Within r²SCAN, W5Ta5TiB2 [Amm2] is found to have a bulk modulus B of 261 GPa. Within r2SCAN+rVV10, Zn11(CN2)10(OH)F [Imm2] is found to have a bulk modulus B of 87 GPa. LaCuGe3 [I4mm] was studied in r²SCAN, where its bulk modulus B equals 86 GPa. Within r2SCAN+U, MoSrBa2O6 [P21/c] is found to have a bulk modulus B of 112 GPa.